[r2SCAN] Sr2Pt2Sn (C2/c), (010) face, slab thickness = 8.9 Å: average nearest-neighbor distance ⟨d_NN⟩ = 2.816 angstrom, height difference between the highest and lowest nuclei in the film = 7.671 angstrom, shortest interatomic contact = 2.622 angstrom
[PBEsol] V2WFe (Fm-3m) (remark: doubtful: the average over energy may be far from the value at the Fermi level itself, and can even change the other way): N(E) within ~0.4 eV of E_F = 0.847 states/eV per atom
[BLYP] Pt2GeSn (Pmmn), (100) face, slab thickness = 11.9 Å (remark: doubtful): N(E) within ~0.2 eV of E_F = 0.378 states/eV per atom
[PBEsol] In2AlSb3 (Cmc21), (100) surface, 8.9 Å film: average nearest-neighbor distance ⟨d_NN⟩ = 2.829 angstrom, height difference between the highest and lowest nuclei in the film = 6.387 angstrom, shortest interatomic contact = 2.714 angstrom
[LDA] ScTaRuFe (F-43m), (110) face, slab thickness = 4.4 Å: N(E) within ~0.2 eV of E_F = 1.120 states/eV per atom
[HSE12s] SrNiF4, (010) film, about 7 Å thick (on the ordered crystal's own axes) (remark: not the ground state): calculated band gap = 7.30 eV
[r2SCAN] SrMgAgZn (R3m): N(E) within ~0.2 eV of E_F = 0.532 states/eV per atom, average Fermi velocity = 6.577 10⁵ m/s
[PBEsol] V2GaC (R3m), (11-20) surface, 4.3 Å film: work function φ = 4.17 eV
[AM05] MgTl2SiTe4 (I-42m): hole effective mass (harmonic mean over directions) = 0.438 m₀
[HSE06] Cu2ZnSnSe3Te (Cm), Au substituting for Zn, 1 in 4: N(E) within ~0.4 eV of E_F = 0.197 states/eV per atom
[HSE06] Be3ZnSe4 (P-43m), I replacing Se, 1 in every 32 substituted: calculated widest gap in the density of states around E_F = 3.290 eV, calculated highest occupied to lowest unoccupied eigenvalue gap = 0.000 eV
[r2SCAN] Ta2Rh (I4/mcm), (101) face, slab thickness = 11.9 Å: γ_surf = 2.65 J m⁻²
[HSE06] Ru3NiAl4 (I4/mmm), neutral Al monovacancy, supercell of 32 atoms: N(E) within ~0.4 eV of E_F = 0.409 states/eV per atom
[HISS] Y2PdAg (P4/mmm), (110) surface, 14.9 Å film: work function φ = 3.17 eV
[r2SCAN] La3Y2Sn3 (P63/mcm), neutral La-on-Y antisite, supercell of 32 atoms: average outward movement of the atoms coordinating the defect site = 0.063 angstrom, maximum change in position of a host atom = 0.084 angstrom
[r2SCAN] Ga3Al2N2As3 (R3m), (11-20) face, slab thickness = 5.5 Å: calculated lowest direct band-gap energy E_dir = 0.935 eV
[vdW-DF2] SbGaO2S (P4mm): calculated band gap = 0.79 eV
[r2SCAN] Ti10Si7 (P-31m), neutral Ti monovacancy (site 2 of 3), supercell of 34 atoms: average outward movement of the atoms coordinating the defect site = -0.022 angstrom, maximum change in position of a host atom = 0.151 angstrom
[r2SCAN] IrPt (I41/amd): calculated band gap = 0.00 eV
[PBEsol] FePtPdNi (Amm2), neutral Pt-on-Ni antisite (site 1 of 2), 32-atom supercell, elemental reference states: defect formation enthalpy ΔH_f = -0.07 eV
[LDA] La3GeS2 (P-3m1), (11-20) face, slab thickness = 10.6 Å: work function φ = 3.05 eV
[r2SCAN] Ni3AuBi8 (R-3), (0001) face, slab thickness = 7.5 Å (remark: doubtful: the cells may differ in a second way, such as a distortion that only some of them made, so their differences needn't come from the stated change): γ_surf = 0.72 J m⁻²
[MS-B86bl] NiB (C2/c): N(E) within ~0.4 eV of E_F = 0.460 states/eV per atom
[optB88-vdW] VFe4AlSi2 (R-3m): calculated widest gap in the density of states around E_F = 0.342 eV, calculated highest occupied to lowest unoccupied eigenvalue gap = 0.342 eV